first saddle point on the reaction path for W–O bond rupture by NH3 in water-solvated WO2(OH)-OWO2OH (cluster model for WO3), 3 further explicit waters, etchant at 1 mol/L, a path on which the metal first binds the new group; at this point: W-N forms / ωB97M-V/SMD//B3LYP-D4 / W-O WBO (bond to leaving group) 0.90 / IAO charge on the central W atom 2.09 e / intrinsic atomic orbital (IAO) charge of the departing oxygen -0.83 e / Wiberg bond index (WBI) for the incipient W–N bond 0.09